Computed values

compound; space group; theory; remark; directionally averaged hole effective mass (harmonic mean) [mₑ]
Rb2MgHgF6; Fm-3m; PBEsol; doubtful; 3.897
GeBi2Sb2Te7; P-3m1; rev-vdW-DF2; doubtful: the gap is so narrow that the bands may be inverted; 0.054